Simulation summary

AgCuIn2 (Pmmm)
functional: DFT (PBEsol)
lattice parameter a: 3.022 angstrom
b: 3.715 angstrom
unit cell dimension c: 6.535 angstrom
density: 9.077 g/cm³
⟨d_NN⟩: 2.870 angstrom

PbSrTi2O6 (P4mm)
functional: DFT (PBE)
lattice parameter a: 3.928 angstrom
density: 6.398 g/cm³
⟨d_NN⟩: 2.048 angstrom

hexagonal CdS, +3% axial strain in the [112̄0] direction
functional: DFT (PBEsol)
lattice parameter a: 4.104 angstrom
unit cell dimension c: 6.651 angstrom
density: 4.841 g/cm³
⟨d_NN⟩: 2.520 angstrom
smallest first-neighbour distance of cadmium: 2.520 angstrom
largest Cd–ligand distance in the first coordination shell: 2.529 angstrom
measured: unstrained CdS (hexagonal, P63mc): density 4.82 g/cm³ (298 K); unstrained CdS (wurtzite, P63mc): a = 4.135, c = 6.712 Å (298 K, X-ray diffraction)

GaAuTe₂ (R3̄m), P = 4 GPa
functional: DFT (PBE)
lattice parameter a: 4.074 angstrom
unit cell dimension c: 19.64 angstrom
density: 9.190 g/cm³
⟨d_NN⟩: 2.862 angstrom
smallest first-neighbour distance of gold: 2.864 angstrom
largest Au–ligand distance in the first coordination shell: 2.867 angstrom

GeSi₃C₄ (Pmm2)
functional: r2SCAN+rVV10
lattice parameter a: 2.602 angstrom
b: 2.852 angstrom
unit cell dimension c: 12.23 angstrom
density: 3.749 g/cm³
⟨d_NN⟩: 1.868 angstrom

LaOH (Fddd), P = 6 GPa
functional: DFT (PBE)
lattice parameter a: 7.512 angstrom
b: 9.241 angstrom
unit cell dimension c: 11.39 angstrom
density: 5.240 g/cm³
⟨d_NN⟩: 2.346 angstrom
smallest first-neighbour distance of hydrogen: 2.338 angstrom

SnCSi₆ (P4̄2m), +0.75% axial strain in the [001] direction
functional: DFT (PBE)
lattice parameter a: 5.368 angstrom
unit cell dimension c: 5.296 angstrom
density: 3.256 g/cm³
⟨d_NN⟩: 2.179 angstrom
smallest first-neighbour distance of carbon: 2.030 angstrom
largest C–ligand distance in the first coordination shell: 2.030 angstrom

DyNi2GeSi (P4/nmm)
functional: DFT (PBE)
lattice parameter a: 3.985 angstrom
unit cell dimension c: 9.680 angstrom